First-principles data

α-gallium nitride, complex formed by a Ge atom occupying a Ga lattice site and a vacant Ga site, net spin 3 μB at charge +1 and 2 μB at charge 0 / r²SCAN (remark: the spin is unsure) / mass-weighted atomic displacement between the relaxed +1 and 0 charge states: 1.35 amu^½ Å / max. atomic displacement, +1/0: 0.11 Å
4H-silicon carbide, complex formed by a N atom occupying a C lattice site and an interstitial N atom, on the hexagonal site of C, net spin 1 μB at charge +1 and 0 μB at charge 0, in a metastable form at charge +1 / HSE / mass-weighted atomic displacement between the relaxed +1 and 0 charge states: 0.95 amu^½ Å / max. atomic displacement, +1/0: 0.11 Å